Simulation summary

formula; space group; experiment; method; remark; E_f [eV atom⁻¹]
CoNiZn2; P4/mmm; -; HSE06 hybrid DFT; -; 0.05
calcium silicon nitride (CaSiN2); Cmce; -; MS-PBEl; -; -1.13
RhCuGa2; I-4m2; -; SCAN+rVV10; -; -0.43
molybdenum diselenide (MoSe2); Pa-3; MoSe2 (P63/mmc): formation enthalpy = -234.4 kJ/mol (298 K, fluorine combustion calorimetry); BEEF-vdW; -; -0.14
InAl4P5; R3m; -; PET-OMat-S (machine-learned potential); -; -0.53
Ba2Cu3Se5; Cmmm; -; optPBE-vdW; -; -0.86
Hf4AuN2S; P-6m2; -; HSE06 hybrid DFT; -; -1.36
In4AlAsSb4; R3m; -; SOGGA; -; -0.03
Lu2ZrO5; C2/c; -; WC; doubtful: it includes the strain energy of another functional's geometry; -3.62
Ti3Cu2Al; P4/mmm; -; r2SCAN meta-GGA; -; -0.19
CaZnAl2; R-3m; -; r2SCAN meta-GGA; -; -0.18
Li2TeBr4I2; I4/m; -; DFT (PBEsol); -; -0.88
B5N2P2As; R3m; -; AM05; doubtful: it includes the strain energy of another functional's geometry; -0.12
Li4IClBr2; I-4; -; DFT-LDA; doubtful: it includes the strain energy of another functional's geometry; -1.74
ScZr5; P-62m; -; LAK; -; -0.02
Ti3MoCo2; Fmm2; -; rSCAN; doubtful: it includes the strain energy of another functional's geometry; -0.16
KO2F2; C2/m; -; PBEsol+D3(BJ); doubtful: it includes the strain energy of another functional's geometry; -1.14
Ba4Pt; Pm-3m; -; HSE06 hybrid DFT; -; -0.42
Rb3ZnF6; P-1; -; DFT (PBEsol); -; -2.37
K2PbSeSO8; R3m; -; DFT-LDA; -; -1.76
half-Heusler TiCoAs; F-43m; -; WC; doubtful: it includes the strain energy of another functional's geometry; -0.86
TaIr2Cu; I4/mmm; -; HSE06 hybrid DFT; -; -0.56
BaTa2S6; P-31m; -; SevenNet-l3i5 (machine-learned potential); -; -1.24
YTa2Rh3; P4/mmm; -; r2SCAN meta-GGA; -; -0.53
SrLa; P4/nmm; -; DFT (PBEsol); -; 0.07
ScNi4In; F-43m; -; DFT (PBEsol); -; -0.44
ReNi5; P-62m; -; OFR2; -; 0.00
Sc3Ga; I4/mmm; -; r2SCAN meta-GGA; -; -0.32
Cs2WOCl5; I4mm; -; HSE06 hybrid DFT; -; -1.67
BaAg2GaGe; I-4m2; -; MS-PBEl; -; -0.28
Na2RuBr6; R-3; -; r²SCAN+rVV10; -; -1.18
GaAl4N5; I4/m; -; PET-OMAD-S (machine-learned potential); -; -1.14